Calculated properties

K on free-standing graphene with an O_4 divacancy (O substituting rim carbons), at its final position after adsorption / r2SCAN+rVV10 (remark: the spin state depends on the k-mesh) / local magnetic moment on the K atom from Hirshfeld partitioning 0.00 μB / net magnetic moment (spin) 0 μB
one K atom on free-standing pristine monolayer GaSe, where it lands / r2SCAN+rVV10 (remark: the spin state depends on the k-mesh) / local magnetic moment on the K atom from Hirshfeld partitioning 0.03 μB / net magnetic moment (spin) 1 μB